DFT results

Crystal	Case	Theory	Remark	Result
(Al + F)-doped rutile TiO2 (8-f.u. cell, 1 Ti replaced with Al, 1 O replaced with F)	lowest arrangement found, (110) film clamped to the lattice of RuO2, space group Cm, the ideal rutile cell's axes a ≤ b	r2SCAN+rVV10	not checked against measurements	lattice constant a 4.482 Å; lattice constant b 4.482 Å; lattice constant c 3.106 Å; volume per formula unit 31.18 Å³; largest deviation of a cell angle from 90° 1.3 degrees
amorphous SiO2 with 4.1 Si-CH3 per nm²	etch step (*O)3Si(CH3) + HCl(g) → (*O)2SiCl(CH3) + *OH (HCl breaking the Si-O back bond), at the Si that starts bonded to O at 1.62, O at 1.64, O at 1.67 and C at 1.85 Å, whose 1.62 Å bond breaks, 1.45 nm² cell	r2SCAN+rVV10	one patch of a glass that a learned potential made; one site of one small amorphous model; the saddle covers only part of the step; so low a frequency is only rough	lower bound on the transition state's imaginary frequency 107 cm-1
surface reaction Ru(CH2C(CH)CH2)(CO)3(ads) → Ru(CO)3(ads) + CH2C(CH)CH2(ads) on Al-terminated RuAl(100)	-	optB88-vdW//rev-vdW-DF2	the same calculation in rev-vdW-DF2 missed its lab check	activation barrier from the adsorbed reactant 0.42 eV
InGaZnO4 in a low-density amorphous state at 5.53 g/cm³	metal atom (of those within 4 Å) whose 1s level changes most at an O vacancy (charge +2)	HSE06 ΔSCF on r2SCAN geometries	not checked against measurements; a learned potential made the glass; without the cell's charged background, about 0.2 eV higher per unit of positive charge; some sites include a lasting rearrangement of the glass	core-level Ga 2p binding-energy shift (relative to its element's mean in the defect-free film, mean over 10 sites where that is Ga) 0.57 eV; core-level Ga 2p binding-energy shift (relative to its element's mean in the defect-free film, lowest of 10 sites where that is Ga) 0.09 eV; core-level Ga 2p binding-energy shift (relative to its element's mean in the defect-free film, highest of 10 sites where that is Ga) 1.08 eV; core-level In 3d binding-energy shift (relative to its element's mean in the defect-free film, mean over 14 sites where that is In) 0.55 eV; core-level In 3d binding-energy shift (relative to its element's mean in the defect-free film, lowest of 14 sites where that is In) 0.14 eV; core-level In 3d binding-energy shift (relative to its element's mean in the defect-free film, highest of 14 sites where that is In) 0.96 eV